First-principles data

Crystal & System & Theory & Remark & Minimum He projectile energy E_min for the threshold recoil [eV] & Minimum Ne projectile energy E_min for the threshold recoil [eV] & Minimum Ar projectile energy E_min for the threshold recoil [eV] & Minimum Kr projectile energy E_min for the threshold recoil [eV] & Minimum Xe projectile energy E_min for the threshold recoil [eV] & Minimum incident electron energy to transfer the threshold recoil energy [keV] \\
\hline
F/Al(100) at a coverage of 0.8 atoms/nm² & recoil ejection of F from the surface, topmost F, bonded to 2 Al atoms of the slab, initial velocity along the outward normal, 1.27 nm² supercell, T = 0 K & r2SCAN molecular dynamics & this method missed its lab check on differences between elements' cohesive energies; the fragment may still share charge with the slab where its flight was stopped; from the kinematics of one elastic head-on hit from behind, so not a sputtering threshold & 10.0 & 5.78 & 6.61 & 9.58 & 13.1 & 47.8 \\